compound & symmetry & system & theory & remark & result \\
\hline
TaNbCrRu & - & (110)-oriented film, thickness ≈ 11 Å & DFT-r2SCAN & - & near-Fermi-level density of states (DOS, window half-width ≈ 0.2 eV) 0.849 states/eV per atom \\
Co4PtAl5 & P4/mmm & (110) surface, 4.0 Å film & DFT-HSE06 & doubtful: the run may have ended in a false, metastable or unconverged electronic or spin state & net magnetization 0.7 Bohr magnetons per atom \\
In4N3P & No. 6 & C(N) (site 2 of 3), substitution level 1/12 & r2SCAN+D3(BJ)-ATM & - & ΔE_sub 2.5 eV \\
FeAs4(001) surface & No. 12 & t_film = 4.6 Å & optPBE-vdW & - & near-Fermi-level density of states (DOS, window half-width ≈ 0.2 eV) 0.479 states/eV per atom; spin polarization around the Fermi energy -37.97 %; maximum site-projected spin moment 1.066 μ_B \\
Ga4BP4Sb(11-20) surface & No. 160 & t_film = 7.6 Å & DFT (LDA) & doubtful: it includes the strain energy of another functional's geometry & surface energy 0.6 J/m² \\
YTaN2O & No. 26 & - & SevenNet-l3i5 (machine-learned potential) & - & lowest q = 0 optical phonon frequency ν_opt (minus sign if imaginary) 76.28 cm-1 \\
InSn2Se4 & No. 122 & - & DFT-r2SCAN & - & V/N 29 Å3/atom \\
Ti6C3SO & No. 5 & - & DFT-HSE06 & - & theoretical E_gap 0.0 eV \\